Within DD-PBE0 on r2SCAN geometries, Ge interstitial in a-ZrO₂ (net charge +1, Fermi energy at midgap, cell average over ground-state sites) (remark: not checked against measurements; a learned potential made the glass; charge or spin leaves the guest in some cells) is found to have an insertion energy relative to an isolated Ge atom of -2.38 eV.
Within G0W0@ωB97X-D3(BJ)//ωB97X-D3(BJ), gaseous ZrCl3(O2CH) (name: trichloro(formato)zirconium) (remark: not checked against measurements) is found to have a binding energy of occupied level 1 counted down from the HOMO, degenerate levels counted once of 11.8 eV, a binding energy of occupied level 2 counted down from the HOMO, degenerate levels counted once of 12.2 eV, a binding energy of occupied level 3 counted down from the HOMO, degenerate levels counted once of 12.4 eV, a binding energy of occupied level 4 counted down from the HOMO, degenerate levels counted once of 12.5 eV, a binding energy of occupied level 5 counted down from the HOMO, degenerate levels counted once of 12.6 eV and a binding energy of occupied level 6 counted down from the HOMO, degenerate levels counted once of 12.7 eV.
An O atom (bonded to 2 In, 1 Ga and 1 Zn; 2.90 Å from the defect) at interstitial H (charge +1; as a hydroxyl; nearest metals In at 2.5 Å, Zn at 2.5 Å, Zn at 2.8 Å, In at 2.9 Å and In at 3.0 Å) in amorphous mixed oxide of indium, gallium and zinc in the atomic proportions 3:2:1 was studied in r2SCAN (remark: such values missed their lab check; a learned potential made the glass), where its electric quadrupole coupling constant C_Q of the O-17 nucleus equals -2.13 MHz and its EFG tensor asymmetry equals 0.83.
Within r2SCAN, an O atom (bonded to 1 In, 1 Ga and 1 Zn at 1.82 to 2.08 Å) in amorphous In-Ga-Zn oxide (In:Ga:Zn = 1:4:1) (defect-free, quenched sample 8) (remark: such values missed their lab check; a learned potential made the glass) is found to have an electric quadrupole coupling constant C_Q of the O-17 nucleus of 4.83 MHz and an EFG tensor asymmetry of 0.43.
Within r2SCAN on HSE06 geometries, a Pd substitutional on Ga in β-gallia (C2/m) (charge 0, spin 1/2, on the Ga site with 6 O at a mean 2.00 Å, about C1 symmetry, nucleus: Pd with 6 O at 2.00 to 2.23 Å, part of the defect and with the most spin) (remark: transition-metal guests' couplings missed their lab check; the orbital term is left out, and may be large) is found to have an anisotropic hyperfine parameter b for ¹⁰⁵Pd (A∥ = a + 2b) of -34.9 MHz.
Within RPBE on rescaled r2SCAN geometries, a freestanding 0.71-nm-thick (0001)-oriented thin film of hexagonal tungsten carbide (WC) (P6̄m2) (thickness 5 atomic layers, two W-terminated surfaces, plus an ordered top-side N adlayer, areal density 6.8 at./nm²) is found to have a density of states at the Fermi energy per conductor atom of 0.351 states/(eV atom).
Within r2SCAN+rVV10, an unsupported (100) nanosheet comprising 6 cationic layers of orthorhombic Pca21-ZrO₂ (polar axis: c, supercell: 1×2 (51 Å²), surfaces: bare, defects per supercell: 1 Ba_Zr + 1 V_O, dopant position: second cation layer) (remark: this method missed its lab check; includes a lasting rearrangement of the host) is found to have a segregation energy of Ba from the film's middle, negative if favorable of -0.614 eV per Ba.
Within r2SCAN molecular dynamics, one impact of a neutral 50 eV Xe atom on fluorinated m-HfO₂(1̄11) slab with F coverage of 18.3 nm⁻² (incident along the surface normal, aim point 0.1 Å from the topmost Hf, trajectory 0.54 Å from F (1.8 Å above the top) and 0.10 Å from a top Hf, T = 0 K, depth measured down from the topmost host atom (negative above)) (remark: one trajectory, not a mean) is found to have a ΔE_pot at 346.9 fs of 16.07 eV and a ΔE_pot at 512.1 fs of 13.27 eV.
A complex of a Ge substitutional on Al and a Zr substitutional on Al in α-aluminium oxide (charge +1, spin 1/2, about C3 symmetry, nucleus: Zr with 6 O at 2.04 to 2.08 Å, part of the defect, 2.74 Å from the atom with the most spin) was studied in r2SCAN on HSE06 geometries (remark: this charge is never the stable one; the isotropic part lacks core polarization; in a test radical the isotropic part was over 25% off the all-electron value), where its anisotropic component (A∥ − A_iso)/2 of the ⁹¹Zr hyperfine tensor equals -1.88 MHz.
Within r2SCAN, a complex of a B substitutional on Mg and a Li substitutional on Mg in B1 magnesia (charge 0, Cs symmetry, local vibrational mode: the 3rd highest of 4, mostly of atoms other than the defect's B and Li) is found to have a fractional contribution to the kinetic energy of the mode from one oxygen atom located 1.43 Å from the defect boron of 0.35, a mode kinetic energy fraction on O at 1.40 Å from the defect B atom (higher value of 2 such neighbors) of 0.29, a KE(O)/KE(mode) for O at 1.40 Å from defect B (lower ratio of 2 such atoms) of 0.29 and a fractional contribution of the defect's boron atom to the kinetic energy of the mode of 0.04.
Within RPBE, cubic cadmium telluride (CdTe) (F4̄3m) (tensile axis ∥ [211], all other σ_ij = 0) is found to have a true tensile stress σ at ε = 1% of 0.36 GPa, a true tensile stress σ at ε = 2.5% of 0.87 GPa, a true tensile stress σ at ε = 5% of 1.76 GPa, a true tensile stress σ at ε = 7.5% of 2.58 GPa, a true tensile stress σ at ε = 10% of 3.30 GPa and a true tensile stress σ at ε = 12.5% of 3.89 GPa.
a Ga vacancy near the Al₂O₃/GaN(0001) interface (3.4 Å deep in GaN, interface 1, Ga-face (0001) GaN/Al₂O₃) was studied in r2SCAN (remark: one site in one model; a metastable level in HSE06; the same calculation in HSE06 missed its lab check), where its E_t − E_v (0/-1), GaN equals 1.07 eV, its E_t − E_v (-1/-2), GaN equals 1.34 eV and its E_t − E_v (-2/-3), GaN equals 1.18 eV.
An O atom (bonded to 4 In; 3.95 Å from the defect) at interstitial H (charge -1; as H on metal; nearest metals In at 1.8 Å, In at 1.9 Å, In at 3.0 Å, In at 3.1 Å and In at 3.1 Å) in indium gallium oxide (amorphous, 3 In per 1 Ga) was studied in HSE06 on r2SCAN geometries (remark: such values missed their lab check; a learned potential made the glass; usually not the lowest form at this charge), where its electric quadrupole coupling constant C_Q of the O-17 nucleus equals -1.34 MHz.
The reaction La* + 3 Cl* + 3 CF3COOH(g) → La vacancy + La(CF3COO)3(g) + 3 HCl(g) at a top La atom (originally bonded to 8 Cl) on LaCl3(10-10) (1.96 nm² cell) was studied in ωB97M-V//r2SCAN+rVV10 (remark: r2SCAN+rVV10 missed its lab check on which materials etch), where its overall reaction energy, normalized per atom removed equals 4.82 eV.
a single V adatom on Pt(111) was studied in transition-state theory on RPBE with r2SCAN+rVV10's prefactor (remark: the same calculation in r2SCAN+rVV10 missed its lab check on barriers; functionals disagree on its spin), where its hopping rate per path in the easiest direction at 25 °C equals 1.3e+06 s⁻¹, its hopping rate per path in the easiest direction at 100 °C equals 2.6e+07 s⁻¹, its hopping rate per path in the easiest direction at 250 °C equals 7.4e+08 s⁻¹ and its hopping rate per path in the easiest direction at 400 °C equals 4.8e+09 s⁻¹.
Within HSE06 on r2SCAN+rVV10 geometries, AlN in the flat-layer P6_3/mmc-type hexagonal structure (planarity imposed), with Zn on 8.33% and Zr on 8.33% of cation sites (epitaxially strained to the (0001) plane of the wurtzite phase at +2% biaxial strain, single Al₄₀Zn₄Zr₄N₄₈ SQS) (remark: not checked against measurements) is found to have a top of the valence band relative to that in the wurtzite film after aligning at the anion sites of 0.75 eV and an E_CBM − E_CBM(wurtzite film), aligned at the anions of 0.24 eV.
An In atom (neighbours O at 2.06, 2.14, 2.21, 2.25 and 2.26 Å; nearest metal Zn at 3.01 Å; 3.97 Å from the defect) at an O vacancy with one H 2.7 Å away (charge 0; as H on metal; the missing O was bonded to 2 In and 1 Zn; the metals nearest to the vacant site are In at 1.7 Å, Zn at 2.1 Å, In at 2.2 Å, In at 3.1 Å and Zn at 3.7 Å) in indium zinc oxide (amorphous, 1 In per 1 Zn) was studied in r2SCAN (remark: a learned potential made the glass; this form is never the stable one in HSE06), where its s-orbital spin population in the atom's PAW sphere equals 0.002 electrons, its p spin population ρ_p inside the atom's PAW sphere equals 0.002 electrons and its n_d↑ − n_d↓ in the atom's PAW sphere equals 0.001 electrons.
Within HSE06, Pd on Si's site in β-Si3N4 (P63/m) (charge -1, spin 3/2, about Cs symmetry, nucleus: Pd with 4 N at 1.95 to 2.03 Å, part of the defect and with the most spin) (remark: the ground state is unsure) is found to have a site spin magnetisation (Voronoi-cell integration) of 1.551 electrons, a s-orbital spin population in the atom's PAW sphere of -0.002 electrons, a p contribution to the site's PAW-sphere spin magnetisation of 0.058 electrons, an atomic d spin population ρ_d (PAW sphere) of 1.378 electrons and a f-electron spin density integrated over the atomic PAW sphere of 0.002 electrons.
Within PBEsol on r2SCAN geometries, Rh interstitial in a-ZrO₂ (net charge +1, Fermi energy at midgap, cell average over ground-state sites) (remark: not checked against measurements; a learned potential made the glass) is found to have a solution energy referenced to bulk Rh of 1.66 eV and an insertion energy relative to an isolated Rh atom of -5.01 eV.
gaseous VC12H28O4 in the saturated vapor over solid V2(OiPr)8 (molecular crystal, space group P-1, 1 formula unit per primitive cell) was studied in r2SCAN-D4//rev-vdW-DF2 (remark: the same calculation in rev-vdW-DF2 missed its lab check on differences between like compounds; melting and decomposition are ignored; this method overstates metal-organics' vapor pressures, on average over tenfold), where its mole fraction in the saturated vapor at a total pressure of 1 Torr equals 1.
a Ga dangling bond (back-bonds to two As and one O) near Al₂O₃ on In₀.₅Ga₀.₅As(001) with a cation-terminated surface (0.5 Å into the In0.5Ga0.5As from interface 1, the upper cation-terminated (001) face of In0.5Ga0.5As against Al2O3, total charge 0, reaction: among the atoms of Ga• + HCl, a step that breaks As-In, In-O, O-Al and Cl-H and forms In-O, In-Cl, Ga-H and Al-O) was studied in LC-ωPBE (remark: one path at one site in one model; a more direct path may be much lower; the reactants have a lower arrangement; not checked against measurements), where its energy barrier from the initial state to the transition state equals 0.35 eV.
Within r2SCAN+rVV10//rev-vdW-DF2, the reaction Ir(hfac)(CO)2* → Ir(CO)2* + hfac* on Ir(211) precovered with 7.7 NH per nm² (1.82 nm² cell, hfac: hexafluoroacetylacetonate) (remark: the same calculation in rev-vdW-DF2 missed its lab check on clean surfaces' barriers; the barrier may be far too high, as the path may not begin at the reactant's lowest pose; DFT didn't follow the whole path) is found to have an E_a,app (from the gas-phase reactant) of -1.27 eV.
the gas-phase reaction Mo(cyclo[CH2CHCHCHCHCHCH])(CO)2 + Si(NH2)(OSiH3)3 → MoH(NHSi(OSiH3)3)(cyclo[CH2CHCHCHCHCHCH])(CO)2 (second reactant: a molecular model of an amino group on oxide; surface modeled: silicon oxynitride) was studied in r2SCAN-D4//ωB97X-D3(BJ) (remark: not checked against measurements; a species has a lower, rearranged form; the path may end in a higher isomer of the product), where its heat of reaction ΔH at 298 K equals -57.0 kJ/mol.
Within RPBE, a Ge dangling bond bonded to two Si atoms and one Ge atom near the interface between SiO₂ and fully relaxed Si₀.₅Ge₀.₅(001) (0.5 Å into the Si0.5Ge0.5 from interface 2, total charge 0, reaction: Ge-H → H in one of that atom's back bonds) (remark: one path at one site in one model; the products have a lower arrangement; the same calculation in HSE06 missed its lab check) is found to have an energy of the transition state relative to the final state of 0.07 eV and an energy of reaction (final minus initial state) of 1.22 eV.